Pnma Sb2S3(100) on Fm-3m Mg2Si(111) was studied in r2SCAN+rVV10 with HSE06 band edges, where its valence-band offset (Sb2S3 minus Mg2Si) equals -1.43 eV and its conduction-band offset (Sb2S3 minus Mg2Si) equals -0.181 eV.